Calculated properties

crystal; space group; case; experimental value; theory; remark; result
CsTlCl3 (cesium thallium chloride); Fm-3m; -; CsTlCl3 (perovskite): optical gap 2.5 eV (approximate value); mBJ; -; theoretical band gap 1.50 eV
Tm-Fe-In compound TmFe2In; Fm-3m; -; -; r²SCAN; doubtful; formation energy 0.24 eV per atom
Hg2SSe; P3m1; -1.5% biaxial strain in the (0001) plane; -; GGA-PBE; -; "lattice constant a 4.271 Å; lattice constant c 7.190 Å; density 7.489 g/cm³; mean distance to the nearest neighbour 2.615 Å; shortest distance from Se to its first shell of neighbours 2.677 Å; longest distance from Se to its first shell of neighbours 2.706 Å"
VWSe4; Cmmm; -; -; GGA-PBEsol; -; formation energy -0.34 eV per atom
Zr3NbC4 (zirconium niobium carbide); R-3m; biaxially strained by +2% in the (0001) plane; -; r²SCAN; -; "density of states within about 0.2 eV of the Fermi level 0.256 states/eV per atom; energy relative to the unstrained cell 15.90 meV/atom; mean in-plane stress, positive in tension 10.03 GPa"
Cu3N (copper nitride); Pm-3m; -; a = 3.813 Å (anti-ReO3 type), density 5.84 g/cm³ (298 K); GGA-PBEsol; -; "lattice constant a 3.786 Å; density 6.263 g/cm³; mean distance to the nearest neighbour 1.893 Å; shortest distance from N to its first shell of neighbours 1.893 Å; longest distance from N to its first shell of neighbours 1.893 Å"
ZnCr2O4 (zinc chromium oxide); I4_1/amd; -; -; HSE; -; "theoretical smallest direct gap 4.341 eV; largest spin moment on one atom 2.849 μB"
Mg2CdHgTe4 (magnesium cadmium mercury telluride); Cm; biaxially strained by +1.5% in the (001) plane; -; RPBE; -; mean electron effective mass 0.11 electron masses
YAlO3; R-3c; -; -; PET-MAD-S 1.6 (machine-learned potential); -; lowest optical phonon at the zone centre (negative if imaginary) 60.97 cm⁻¹
GeSi2N4; Cc; -0.75% biaxial strain in the (001) plane; -; mBJ; -; mean electron effective mass 0.46 electron masses
Ge2SiC; P-4m2; biaxially strained by +1% in the (001) plane; -; PET-MAD-S 1.6 (machine-learned potential); -; "energy relative to the unstrained cell 1.920 meV/atom; mean in-plane stress, positive in tension 1.819 GPa"
cubic perovskite AlBiO3; Pm-3m; at 2.5 GPa; -; r²SCAN; -; volume 10.5 Å³ per atom